Calculated properties

- α-cristobalite SiO2(101) with 4.9 single silanols per nm², band of the C-C stretch of CH3 bonded to C (mixed with the rock of CH3 bonded to C; skeletal bend at C bonded to three C and N; the highest in wavenumber of 3 such; 4 modes per cell) at the reacting site after the step O-H* + Mo(NtBu)2(NMe2)2 → O-Mo(NtBu)2(NMe2)* + HNMe2, 1.6 nm² cell: rev-vdW-DF2 (remark: not checked against measurements; the product may have lower forms) infrared intensity (per cell, field normal to the surface) 14 km/mol